| Formula | Space group | Case | measured | Theory | Remark | Result |
|---|---|---|---|---|---|---|
| monoclinic Nb4Ti(100) surface | C2/m | film thickness 13.4 Å | - | N12 | - | electronic density of states near the Fermi level (within about 0.2 eV) 1.444 states/eV per atom |
| inverse Heusler AlCoFe2 | - | - | - | DFT (PBEsol) | - | E_form -0.26 eV/atom |
| tetragonal Al2LaSi2 | I4/mmm | neutral lanthanum vacancy (VLa), calculated in a cell of 45 atoms | - | MN15-L | - | electronic density of states near the Fermi level (within about 0.4 eV) 0.388 states/eV per atom |
| monoclinic Ni4Mg3P4 | C2/m | neutral magnesium vacancy (VMg) (6-fold site), calculated in a cell of 33 atoms | - | PBEsol+DMFT | - | maximum PM-phase persistent d-shell moment 0.062 μB; maximum equal-time d-shell moment 0.978 μB |
| monoclinic PtNi2Co8 | C2/m | - | - | EAM (force field) | - | transverse elastic wave velocity in the polycrystal 2.425 km/s; ΘD (elastic) 361.2 K |
| orthorhombic Ni4Nb | Imma | - | - | HSE06 hybrid DFT | - | electronic density of states near the Fermi level (within about 0.2 eV) 0.175 states/eV per atom |
| LaIrSn | P31m | As substituting for Sn, 1 in 9 | - | r2SCAN+SOC | doubtful: it includes the strain energy of another functional's geometry | substitution energy -0.16 eV |
| cubic RhAgRb2Cl6(110) surface | Fm-3m | film thickness 10.5 Å | - | r2SCAN meta-GGA | - | theoretical electronic band gap 0.59 eV |
| MgPtSn | P-62m | (10-10) surface, 17.2 Å film | - | DFT-LDA | - | theoretical electronic band gap 0.00 eV |
| monoclinic Sn2Ti3N5(100) surface | C2/m | film thickness 5.0 Å | - | DFT-LDA | - | work function 4.17 eV |
| Ag2CdSiSSe3 | Cm | (010) surface, 4.1 Å film | - | DFT-LDA | - | theoretical minimum direct band gap 1.966 eV |
| orthorhombic AgAuK2O4 | Amm2 | - | - | DFT (PBEsol) | - | bulk modulus B0 33 GPa |
| orthorhombic Ni5Si(010) surface | Pmmn | film thickness 10.9 Å | - | DFT (PBEsol) | - | work function 4.65 eV |
| tetragonal NiCoZr2Sb2(110) surface | I-42d | film thickness 8.5 Å | - | HSE06 hybrid DFT | doubtful: it includes the strain energy of another functional's geometry | surface formation energy 1.47 J m-2 |
| orthorhombic Al3CuCoRh | Amm2 | - | - | PBEsol+DMFT | - | maximum PM-phase persistent d-shell moment 0.304 μB; maximum equal-time d-shell moment 1.343 μB; quasiparticle mass renormalisation 1.347 |
| NiPSe3 | R-3 | - | NiPSe3 (C2/m): optical gap = 1.2 eV | rev-vdW-DF2 | not the ground state | theoretical electronic band gap 0.00 eV |
| orthorhombic Ni2ZrSi2 | Fmmm | - | - | HISS | - | theoretical electronic band gap 0.00 eV |
| monoclinic ScY3Si6Ge6 | Cm | - | - | r2SCAN meta-GGA | - | E_form -0.39 eV/atom |
| tetragonal Ga4NPAs2 | P-4m2 | - | - | HISS | - | theoretical largest Eg near the Fermi energy 1.170 eV; theoretical highest occupied to lowest unoccupied eigenvalue gap 1.170 eV |
| tetragonal RhLaMgGe2 | I-4m2 | barium-for-lanthanum substitution (BaLa), substituted fraction x = 1/5 | - | r2SCAN+SOC | - | electronic density of states near the Fermi level (within about 0.4 eV) 0.540 states/eV per atom |
| CdO | - | (110) film, about 11 Å thick, with Mg for the outermost Cd | - | DFT-LDA | - | EA 4.47 eV |
| hexagonal NbSc2B6 | P6/mmm | neutral scandium vacancy (VSc), 27-site supercell, all Δμ = 0 relative to the elemental phases | - | TPSS | doubtful: it includes the strain energy of another functional's geometry | defect formation enthalpy ΔHf 5.43 eV |
| Ca2Pd3AuGa4 | P-4m2 | neutral Pd-on-Ga antisite (site 3 of 3), 30-atom cell | - | r2SCAN meta-GGA | - | average displacement of first-nearest-neighbor atoms away from the defect site 0.066 angstrom; largest displacement of a host atom 0.543 angstrom |
| Ba3Ca | P-6m2 | - | - | DFT (PBEsol) | - | average volume per atom 53.3 A^3/atom |
| hexagonal GaIrFe(10-10) surface | P-62m | film thickness 10.3 Å | - | optPBE-vdW | - | electronic density of states near the Fermi level (within about 0.2 eV) 0.884 states/eV per atom; electron spin polarization in an energy window around EF -28.37 %; maximum atom-resolved spin moment 2.725 μB |
| tetragonal Ni14VSi | P4/mmm | - | - | r2SCAN meta-GGA | doubtful | electronic density of states near the Fermi level (within about 0.4 eV) 0.992 states/eV per atom; electron spin polarization in an energy window around EF -60.37 %; maximum atom-resolved spin moment 0.880 μB |
| trigonal Au3Sb2(0001) surface | P-3m1 | film thickness 8.2 Å | - | DFT (PBEsol) | - | surface formation energy 1.07 J m-2 |
| tetragonal Sn2La4O(100) surface | I4/mmm | film thickness 7.2 Å | - | HSE12s | - | work function 2.93 eV |
| monoclinic IrY2Ge | P2_1/m | - | - | optB88-vdW | doubtful: it includes the strain energy of another functional's geometry | E_form -0.90 eV/atom |
| tetragonal VNbB | I4/mmm | - | - | HSEsol | - | electronic density of states near the Fermi level (within about 0.4 eV) 0.354 states/eV per atom |
| orthorhombic SnTiSi2O8 | Pmmm | - | - | rigid-ion Morse (force field) | - | average volume per atom 9.8 A^3/atom |
| hexagonal Mo3W4C7 | P-6m2 | - | - | DFT (PBEsol) | - | bulk modulus B0 393 GPa |